compound & space group & method & result & lab value \\
\hline
RbHP2O6 & Cc, #9 & r²SCAN & shear modulus 125 GPa; Young's modulus 309 GPa & - \\
Bi2ZnB2O7 & P-421m, #113 & r2SCAN+rVV10 & shear modulus 64 GPa; Young's modulus 165 GPa & - \\
NbXeBr5 & P-1 & r2SCAN+rVV10 & shear modulus 4 GPa & - \\
ZrRe2Si6 & I4/mmm, #139 & r²SCAN & shear modulus 114 GPa; Young's modulus 287 GPa & - \\
W3MoSi8 & C222, #21 & r²SCAN & shear modulus 132.4 GPa; Young's modulus 334 GPa & - \\
Mn3IrSi & P213, #198 & GGA-PBE & shear modulus 73 GPa; Young's modulus 187 GPa & - \\
bunsenite (NiO) & - & r2SCAN+U & shear modulus 108 GPa; Young's modulus 277 GPa & shear modulus 84 GPa (298 K, fully dense), Young's modulus 220 GPa (298 K, fully dense) \\
LaIr2Si2 & I4/mmm & GGA-PBE & shear modulus 99.6 GPa; Young's modulus 244 GPa & - \\
ZrTi4Be2N2 & I4/mmm, #139 & r²SCAN & shear modulus 84 GPa; Young's modulus 215 GPa & - \\
UBO4 & I41/amd, #141 & r2SCAN+U & shear modulus 85 GPa; Young's modulus 228 GPa & - \\
Hf5Ru11B4 & P4/m, #83 & r²SCAN & shear modulus 130 GPa; Young's modulus 334 GPa & - \\
Nb3Co3Be2P & P-6, #174 & r²SCAN & shear modulus 119 GPa; Young's modulus 299 GPa & - \\
GdMgCu2 & Fm-3m, #225 & GGA-PBE & shear modulus 15 GPa; Young's modulus 42 GPa & - \\
Re2OsC & P-3m1, #164 & r²SCAN & shear modulus 272 GPa; Young's modulus 671 GPa & - \\
VB2 & P63/mmc, #194 & GGA-PBE & shear modulus 232 GPa; Young's modulus 539 GPa & VB2 (P6/mmm): Young's modulus 510 GPa \\
Tl2ZnBr4 & P21 & r2SCAN+rVV10 & shear modulus 5 GPa; Young's modulus 15 GPa & - \\
NiAs2O6 & P-31m & GGA-PBE & shear modulus 80 GPa; Young's modulus 203 GPa & - \\
Ru2OsRh2Ir3 & Cmmm, #65 & GGA-PBE & shear modulus 210 GPa; Young's modulus 517 GPa & - \\
Cs2TaNF4 & P4mm, #99 & r2SCAN+rVV10 & shear modulus 16 GPa; Young's modulus 40 GPa & - \\
L12 Pt3Ga & Pm-3m, #221 & r²SCAN & shear modulus 87.4 GPa; Young's modulus 234 GPa & - \\
Be2As2O7 & P1, #1 & r2SCAN+rVV10 & shear modulus 42.4 GPa; Young's modulus 101 GPa & - \\
cubic Laves phase LuAl2 & - & r²SCAN & shear modulus 73 GPa; Young's modulus 172 GPa & - \\
NiAs-type ZrTe & - & r²SCAN & shear modulus 57 GPa; Young's modulus 143 GPa & - \\
ScCoBe4 & Cmmm, #65 & r²SCAN & shear modulus 84 GPa; Young's modulus 205 GPa & - \\
Gd6FeBi2 & P-62m & r²SCAN & shear modulus 29 GPa; Young's modulus 74 GPa & - \\
NaAlGe & P4/nmm & GGA-PBE & shear modulus 21 GPa; Young's modulus 52 GPa & - \\
monoclinic double perovskite Sr2CoWO6 & - & r2SCAN+U & shear modulus 64 GPa; Young's modulus 168 GPa & - \\
ScUO4 & C2/c, #15 & r²SCAN & shear modulus 66 GPa; Young's modulus 174 GPa & - \\
SrMg2Bi2 & P-3m1, #164 & r2SCAN+rVV10 & shear modulus 26 GPa; Young's modulus 64 GPa & - \\
Cs2TaBr4F2 & C2/m, #12 & r2SCAN+rVV10 & shear modulus 7 GPa; Young's modulus 17 GPa & - \\
Fe2BeGe2 & Pnma, #62 & r²SCAN & shear modulus 77 GPa; Young's modulus 190 GPa & - \\
ScZr2CS2 & R-3m, #166 & r²SCAN & shear modulus 99 GPa; Young's modulus 243 GPa & - \\